DFT results

compound & space group & theory & L* value & a* (CIELAB colour) & yellowness (b*) & colour coordinate C* (CIELAB) \\
\hline
Sr2Mg2Pt & C2/c & r2SCAN meta-GGA & 81 & 1 & 8 & 8 \\
Fe4CoRh3 & P4/mmm & r2SCAN meta-GGA & 79 & 0.00 & -4 & 4 \\
Ca8In & No. 139 & r2SCAN meta-GGA & 86 & -3 & 14 & 14 \\
AlCuHf2 & No. 38 & r2SCAN meta-GGA & 73 & -1 & 7 & 7 \\
Cu4P5Y2 & No. 139 & r2SCAN meta-GGA & 71 & 0.00 & 7 & 7 \\
CuIn2Y & No. 139 & r2SCAN meta-GGA & 83 & -1 & 1 & 2 \\
Al5GaNi6 & No. 65 & r2SCAN meta-GGA & 66 & 0.00 & -15 & 15 \\
BaCu2Ga & No. 166 & r2SCAN meta-GGA & 81 & -2 & 17 & 17 \\
CoNi2Sn4 & No. 12 & r2SCAN meta-GGA & 76 & 2 & 3 & 4 \\
Bi4Pd3Pt & No. 8 & r2SCAN meta-GGA & 84 & 0.00 & 2 & 2 \\
Rh2YZn & No. 123 & r2SCAN meta-GGA & 76 & 0.00 & -2 & 2 \\
LaCu2Al9 & I41/amd & r2SCAN meta-GGA & 90 & 1 & 5 & 5 \\
B4CaRu & No. 65 & r2SCAN meta-GGA & 71 & 3 & 0.00 & 3 \\
AuSSn2 & No. 166 & r2SCAN meta-GGA & 85 & 0.00 & -4 & 4 \\
Ir5RuV4 & No. 123 & r2SCAN meta-GGA & 83 & 1 & -3 & 3 \\
La7Sn & Fm-3m & r2SCAN meta-GGA & 87 & -5 & 4 & 6 \\